Relaxed structures from a DFT study of these cases:
- cleavage on the (10-10) plane of BN (P63mc); wurtzite structure
- the (10-10) surface of BN (P63mc); wurtzite structure, cut between atomic planes 1.47 Å apart, with B and N outermost on both sides

They can include metastable forms, forms that only their symmetry keeps from distorting, and reference structures, such as a clean host or a free molecule. Many lattices were held, and may come from another functional. Learned potentials proposed many of the starting structures, and made any amorphous part.

The crystal (BN), relaxed in r2SCAN with the lattice free:
{"group": "P6_3mc", "cell": {"a": 2.544, "c": 4.209}, "sites": [["B", "2b", "1/3", "2/3", 0.0012], ["N", "2b", "1/3", "2/3", 0.3758]]}

A slab (18 B and 18 N atoms), relaxed in r2SCAN with the first 12 atoms held:
36
Lattice="2.544 0 0 0 4.2087 0 0 0 30.9" pbc="T T F"
N 1.272 2.627 12.859
B 1.272 4.204 12.859
N 0 0.523 13.594
B 0 2.099 13.594
N 0 2.627 15.062
B 0 4.204 15.062
N 1.272 0.523 15.797
B 1.272 2.099 15.797
N 1.272 2.627 17.266
B 1.272 4.204 17.266
N 0 0.523 18
B 0 2.099 18
N 0 2.703 6.298
B 0 4.08 6.468
N 1.272 0.552 6.882
B 1.272 2.129 6.862
N 1.272 2.631 8.464
B 1.272 4.182 8.481
N 0 0.526 9.171
B 0 2.111 9.174
N 0 2.627 10.66
B 0 4.2 10.658
N 1.272 0.524 11.386
B 1.272 2.102 11.389
N 0 2.628 19.473
B 0 4.207 19.47
N 1.272 0.523 20.199
B 1.272 2.096 20.201
B 1.272 0.006 21.685
N 1.272 2.63 21.688
N 0 0.527 22.395
B 0 2.077 22.378
B 0 0.024 23.997
N 0 2.656 23.977
B 1.272 1.975 24.391
N 1.272 0.599 24.561

The crystal (BN), relaxed in PBEsol with the lattice free:
{"group": "P6_3mc", "cell": {"a": 2.542, "c": 4.204}, "sites": [["B", "2b", "1/3", "2/3", 0.0013], ["N", "2b", "1/3", "2/3", 0.3757]]}
